We ran TASK on an O vacancy decorated with NH near the interface of amorphous SiO<sub>2</sub> on amorphous InGaZnO<sub>4</sub> (at a depth of 0.7 Å in amorphous InGaZnO<sub>4</sub> from interface 2) (remark: one site in one model; one charge is only metastable; the glass itself may hold the carrier; the passivant doesn't stay bonded at the defect; the same calculation in HSE06 missed its lab check) and found that its +1/0 trap level above the valence band edge of amorphous InGaZnO<sub>4</sub> is -0.16 eV.
When an O vacancy with added H and F near the interface of amorphous Al2O3 on amorphous InGaZnO4 (5.1 Å into the amorphous Al2O3 from interface 1) is calculated with HSE06 (remark: one site in one model; a metastable level; this method missed its lab check), the +1/0 trap level above the valence band edge of amorphous InGaZnO<sub>4</sub> is 1.43 eV.
We ran HISS on an O vacancy with 2 La substituting for 2 neighboring Hf near the a-HfO<sub>2</sub>/a-InGaZnO<sub>4</sub> interface (at a depth of 5.7 Å in amorphous HfO<sub>2</sub> from interface 1) (remark: one site in one model; a metastable level in HSE06; the same calculation in HSE06 missed its lab check) and found that its +1/0 trap level above the valence band edge of amorphous InGaZnO<sub>4</sub> is 1.90 eV.